Calculated properties

With LDA, we obtain for the (110) surface of MgSnSb2 (I-42d) (6.9 Å film) (remark: doubtful: it includes the strain energy of another functional's geometry) a surface energy of 0.60 J/m².

Calculations on the (100) surface of IrRhNi2 (I-4m2) (3.6 Å film) with SevenNet-0 (machine-learned potential) yield a surface energy of 2.01 J/m².

Calculations on a FeCoPtNi(100) slab (I-4m2) (5.5 Å slab) with HISS (remark: doubtful: it includes the strain energy of another functional's geometry) yield a surface energy of 1.39 J/m².

With HSE06, we obtain for a MgAu4Zn2Al(10-10) slab (R-3m) (5.2 Å slab) (remark: doubtful: it includes the strain energy of another functional's geometry) a surface energy of 0.73 J/m².

With PET-OMat-S (machine-learned potential), we obtain for a HfZrAg(110) slab (I4mm) (4.5 Å slab) a surface energy of 1.53 J/m².

With PBEsol, we obtain for a VIrCuGa(110) slab (F-43m) (6.3 Å slab) a surface energy of 1.95 J/m².

Calculations on a TiMoAl4(110) slab (Imma) (8.2 Å slab) with LDA (remark: doubtful: it includes the strain energy of another functional's geometry) yield a surface energy of 2.07 J/m².

Calculations on a Ti8Ir2Ga(110) slab (C2/m) (8.2 Å slab) with r2SCAN yield a surface energy of 2.08 J/m².

Calculations on a RbPtO6I(11-20) slab (P312) (5.2 Å slab) with r2SCAN+D3(BJ) yield a surface energy of 0.94 J/m².

With vdW-DF-cx, we obtain for the (001) surface of Ti3ZnAl (Cmcm) (7.8 Å film) (remark: doubtful: it includes the strain energy of another functional's geometry) a surface energy of 2.05 J/m².

Calculations on a CrB-type MnB(001) slab (4.4 Å slab) with PBEsol yield a surface energy of 3.57 J/m².

With LDA, we obtain for an YSc2N(11-20) slab (R-3m) (8.1 Å slab) (remark: doubtful: it includes the strain energy of another functional's geometry) a surface energy of 1.66 J/m².